Calculated properties

[SevenNet-0 (machine-learned potential)] orthorhombic nickel digermanide [Cmce], strained +1.5% in shear between [100] and [010]: ΔE vs. the undeformed cell = 0.136 meV/atom, shear stress component = 0.193 GPa
[PBEsol] Nb3VO10 [P1], -1.6% biaxial strain in the (001) plane: ΔE vs. the undeformed cell = 4.364 meV/atom, half-trace of the in-plane stress tensor (compression negative) = -3.607 GPa
[PET-OMat-S+D3(BJ) (machine-learned potential)] orthorhombic Al1 Ga1 Se3 [Cmc21], uniaxial [001] strain of +1%: ΔE vs. the undeformed cell = 0.735 meV/atom, uniaxial stress (tension positive) = 1.010 GPa
[GFN1-xTB (tight binding)] hexagonal Ag1 Cu7 [P-6m2], biaxial ε∥ = -0.75%, (10-10) plane: ΔE vs. the undeformed cell = 0.453 meV/atom, half-trace of the in-plane stress tensor (compression negative) = -0.692 GPa
[LDA] Fe4CoPd2Ni [I4/mmm], +2.4% biaxial strain in the (001) plane, other dimensions held: ΔE vs. the undeformed cell = 16.81 meV/atom, half-trace of the in-plane stress tensor (compression negative) = 9.570 GPa
[MACE-MPA-0+D3(BJ) (machine-learned potential)] ε-indium monoselenide, uniaxial [11-20] strain of +3.6%: ΔE vs. the undeformed cell = 6.045 meV/atom, uniaxial stress (tension positive) = 1.720 GPa
[PET-OMat-S (machine-learned potential)] Sc2VAsO8 [Amm2], +0.75% biaxial strain in the (001) plane: ΔE vs. the undeformed cell = 0.743 meV/atom, half-trace of the in-plane stress tensor (compression negative) = 1.209 GPa
[r2SCAN] tetragonal barium chromate [I41/a], uniaxial [100] strain of -1%: ΔE vs. the undeformed cell = 0.205 meV/atom, uniaxial stress (tension positive) = -0.285 GPa
[MACE-MPA-0 (machine-learned potential)] rhombohedral C1 Sc5 [R-3m], strained +4.5% in shear between [11-20] and [1-100]: ΔE vs. the undeformed cell = 6.277 meV/atom, shear stress component = 2.097 GPa
[MACE-MPA-0 (machine-learned potential)] tetragonal As1 In4 P1 Sb2 [I-4], strained +1.5% in shear between [001] and [110]: ΔE vs. the undeformed cell = 0.596 meV/atom, shear stress component = 0.401 GPa
[MACE-MPA-0 (machine-learned potential)] URh2Ge2 [I4/mmm], +2.4% uniaxial strain along [100]: ΔE vs. the undeformed cell = 4.201 meV/atom, uniaxial stress (tension positive) = 3.178 GPa
[PET-MAD-S 1.6 (machine-learned potential)] Ag2O [R-3m], +3.6% biaxial strain in the (0001) plane: ΔE vs. the undeformed cell = 8.876 meV/atom, half-trace of the in-plane stress tensor (compression negative) = 2.554 GPa
[PET-OMat-S (machine-learned potential)] orthorhombic Au6 In1 Sn1 [Cmmm], strained +1.5% in shear between [100] and [010]: ΔE vs. the undeformed cell = 0.199 meV/atom, shear stress component = 0.221 GPa
[MACE-MPA-0 (machine-learned potential)] tetragonal Lu3 Ni2 Pd1 [P4/mmm], biaxial ε∥ = -2%, (100) plane: ΔE vs. the undeformed cell = 7.745 meV/atom, half-trace of the in-plane stress tensor (compression negative) = -3.276 GPa
[PET-OMat-S (machine-learned potential)] monoclinic Ag3 P11 [Cm], biaxial ε∥ = -4.5%, (001) plane: ΔE vs. the undeformed cell = 26.73 meV/atom, half-trace of the in-plane stress tensor (compression negative) = -4.804 GPa
[PET-OMAD-S (machine-learned potential)] tetragonal Li1 Pt4 Sc5 [P4/mmm], biaxial ε∥ = -2.4%, (001) plane: ΔE vs. the undeformed cell = 7.858 meV/atom, half-trace of the in-plane stress tensor (compression negative) = -2.752 GPa
[PET-OMAD-S (machine-learned potential)] orthorhombic Pb4 S1 Se1 Te2 [Imma], strained +3% in shear between [010] and [001]: ΔE vs. the undeformed cell = 0.941 meV/atom, shear stress component = 0.317 GPa
[LDA] orthorhombic Pb2 S3 Sn1 [Pmmn], +1% (001) biaxial strain, out-of-plane dimension fixed: ΔE vs. the undeformed cell = 2.673 meV/atom, half-trace of the in-plane stress tensor (compression negative) = 1.663 GPa
[PET-MAD-S 1.6 (machine-learned potential)] blue gold (AuIn2), strained +5.4% in shear between [001] and [110]: ΔE vs. the undeformed cell = 3.606 meV/atom, shear stress component = 0.906 GPa
[MACE-MPA-0 (machine-learned potential)] Zr2Co2Ni [Immm], +0.8% biaxial strain in the (001) plane: ΔE vs. the undeformed cell = 1.523 meV/atom, half-trace of the in-plane stress tensor (compression negative) = 1.964 GPa
[PET-OMat-S (machine-learned potential)] tetragonal Al1 Ni4 Si3 Y2 [P-4m2], biaxial ε∥ = -0.8%, (001) plane: ΔE vs. the undeformed cell = 0.849 meV/atom, half-trace of the in-plane stress tensor (compression negative) = -1.111 GPa
[r²SCAN+D3(BJ)] orthorhombic C2H10N2O5 [P21212], biaxial ε∥ = +1.6%, (100) plane: ΔE vs. the undeformed cell = 0.689 meV/atom, half-trace of the in-plane stress tensor (compression negative) = 0.869 GPa
[MACE-MPA-0 (machine-learned potential)] tetragonal Fe3 Pd3 Pt2 [P-4m2], biaxial ε∥ = +3%, (001) plane: ΔE vs. the undeformed cell = 15.84 meV/atom, half-trace of the in-plane stress tensor (compression negative) = 5.383 GPa
[r2SCAN] tetragonal Cd1 Hg1 O1 Te1 [P-4], +1.5% (001) biaxial strain, out-of-plane dimension fixed: ΔE vs. the undeformed cell = 3.964 meV/atom, half-trace of the in-plane stress tensor (compression negative) = 1.793 GPa
[MACE-MPA-0 (machine-learned potential)] orthorhombic silicon dioxide [P212121], +1% (001) biaxial strain, out-of-plane dimension fixed: ΔE vs. the undeformed cell = 0.510 meV/atom, half-trace of the in-plane stress tensor (compression negative) = 0.506 GPa
[WC] perovskite potassium trifluorozincate, +2.4% (110) biaxial strain, out-of-plane dimension fixed: ΔE vs. the undeformed cell = 6.770 meV/atom, half-trace of the in-plane stress tensor (compression negative) = 3.881 GPa
[PET-OMat-S (machine-learned potential)] CeGa [Cmcm], +1% biaxial strain in the (001) plane: ΔE vs. the undeformed cell = 1.457 meV/atom, half-trace of the in-plane stress tensor (compression negative) = 0.896 GPa
[MACE-MPA-0 (machine-learned potential)] monoclinic Ga4 S7 Sn1 [Pc], biaxial ε∥ = -1%, (001) plane: ΔE vs. the undeformed cell = 1.175 meV/atom, half-trace of the in-plane stress tensor (compression negative) = -0.774 GPa
[MACE-MPA-0 (machine-learned potential)] trigonal Al3 O14 Sb1 Si2 Sr3 [P321], biaxial ε∥ = -1.5%, (0001) plane: ΔE vs. the undeformed cell = 3.266 meV/atom, half-trace of the in-plane stress tensor (compression negative) = -2.704 GPa
[PBEsol] NaAgBaFeV2O8 [P3m1], -1% biaxial strain in the (0001) plane: ΔE vs. the undeformed cell = 1.835 meV/atom, half-trace of the in-plane stress tensor (compression negative) = -2.112 GPa
[PBEsol] YSc4N5 [R-3m], +2% uniaxial strain along [1-100], other dimensions held: ΔE vs. the undeformed cell = 5.548 meV/atom, uniaxial stress (tension positive) = 7.662 GPa
[PET-OMat-S (machine-learned potential)] rhombohedral I5 In4 Na1 [R-3m], +3.6% (0001) biaxial strain, out-of-plane dimension fixed: ΔE vs. the undeformed cell = 8.648 meV/atom, half-trace of the in-plane stress tensor (compression negative) = 0.857 GPa